formula & case & functional & remark & result \\
\hline
amorphous SiO2 with 4.1 OH per nm² & reaction [C7H17NO2Si]H* + MoCl5 → [C7H17NO2Si]MoCl4* + HCl at a full inhibitor layer of (3-aminopropyl)triethoxysilane (bound by APTES + H* → SiC7H18NO2* + C2H6O; 1.4 per nm²), less one molecule per cell,, 1.45 nm² cell, gas at 10 Pa & transition-state theory on optB88-vdW//r2SCAN+rVV10 & not checked against measurements; an unconfirmed saddle; one patch of a glass that a learned potential made; the separated products may be too high; the slab has a lower form; with estimated vibrations & lg(r_net / s⁻¹) per site, competing pathways excluded, T = 250 °C -1.2; lg(r_net / s⁻¹) per site, competing pathways excluded, T = 400 °C -0.4; lg(r_net / s⁻¹) per site, competing pathways excluded, T = 550 °C -0.5 \\
amorphous InGaZnO4 & O atom (bonded to 1 In, 1 Ga and 1 Zn at 1.88 to 2.13 Å), defect-free, quenched sample 7 & r2SCAN with semicore states & such values missed their lab check; a learned potential made the glass & C_Q(¹⁷O) 4.28 MHz \\